Simulation summary

Task: estimate the DFT (PBEsol) result for ordered Ga0.625In0.375N (P3m1).
Answer: harmonic average of the effective mass of holes over crystal directions 0.297 m_e

Q: What does DFT (PBEsol) give for KNa2VO8 (I-42m)?
A: The harmonic average of the effective mass of holes over crystal directions is 5.192 m_e and the highest Γ-point phonon frequency of the simulation cell is 957.7 cm⁻¹.

Task: estimate the DFT-LDA result for ZnMgSi2As4 (I-4).
Answer: harmonic average of the effective mass of holes over crystal directions 0.181 m_e

Task: estimate the WC result for Sr3As2 (P-3m1) (remark: doubtful: it relaxed to a cell whose proportions differ from the given one's by over 8%).
Answer: harmonic average of the effective mass of holes over crystal directions 0.331 m_e, shear modulus (VRH average) 11.36 GPa, Hill Young's modulus E_H 29.79 GPa, elastic stiffness constant C11 64.05 GPa and elastic stiffness constant C12 32.72 GPa

Q: What does r2SCAN meta-GGA give for AgLaSrSe3 (Cmcm)?
A: The harmonic average of the effective mass of holes over crystal directions is 0.760 m_e.

Task: estimate the HSE06 hybrid DFT result for ZrLiAsO5 (C2/c) (remark: doubtful).
Answer: harmonic average of the effective mass of holes over crystal directions 0.740 m_e

Q: What does r2SCAN meta-GGA give for Cd5PbTe3S3 (P1)?
A: The harmonic average of the effective mass of holes over crystal directions is 0.888 m_e, the shear modulus (VRH average) is 12.18 GPa, the Hill Young's modulus E_H is 33.40 GPa, the highest Γ-point phonon frequency of the simulation cell is 287.6 cm⁻¹, the E_mix (ref. PbCd5S6 and PbCd5Te6, both R3) is -4.746 meV atom⁻¹ and the ν_H is 0.371.

Task: estimate the mTASK result for ScInO3 (Imma).
Answer: harmonic average of the effective mass of holes over crystal directions 1.240 m_e

Q: What does r2SCAN meta-GGA give for MgTiIrIn (F-43m)?
A: The harmonic average of the effective mass of holes over crystal directions is 0.677 m_e, the shear modulus (VRH average) is 45.42 GPa, the Hill Young's modulus E_H is 123.6 GPa, the elastic stiffness constant C11 is 173.1 GPa and the elastic stiffness constant C12 is 135.0 GPa.

Q: What does HISS give for MgCaSrAs2 (Cmc21)?
A: The harmonic average of the effective mass of holes over crystal directions is 0.371 m_e.

Task: estimate the N12 result for Al2B4N5As (R3).
Answer: harmonic average of the effective mass of holes over crystal directions 1.240 m_e

Task: estimate the r2SCAN meta-GGA result for Al6P5Sb (P3m1).
Answer: harmonic average of the effective mass of holes over crystal directions 0.288 m_e

Q: What does r2SCAN+D3(BJ) give for SrCaGaSbO6 (I-4) (remark: doubtful)?
A: The harmonic average of the effective mass of holes over crystal directions is 1.447 m_e.

Q: What does r2SCAN meta-GGA give for Cd3SnTe4 (I-42m)?
A: The harmonic average of the effective mass of holes over crystal directions is 0.631 m_e.

Task: estimate the DFT (PBEsol) result for AlGa2B2P5 (R3m).
Answer: harmonic average of the effective mass of holes over crystal directions 0.309 m_e, shear modulus (VRH average) 65.72 GPa, Hill Young's modulus E_H 162.9 GPa, elastic stiffness constant C11 189.2 GPa and elastic stiffness constant C12 53.66 GPa

Task: estimate the DFT (PBEsol) result for Pb2InTaO6 (P4/mmm) (remark: doubtful).
Answer: harmonic average of the effective mass of holes over crystal directions 0.681 m_e